DFT results

Crystal & Symmetry & Theory & Resistivity times mean free path along worst axis [×10⁻¹⁶ Ω m²] & Spin polarisation of current [%] \\
\hline
CrFe$_5$ & Cmmm & r2SCAN & 16.0 & 21 \\